Computed values

compound  space group  system  functional  remark  defect formation energy [eV]
Au2GeSb  R-3m  neutral Au vacancy, 28-atom cell, from the pure elements  MS-PBEl  doubtful: it includes the strain energy of another functional's geometry  0.32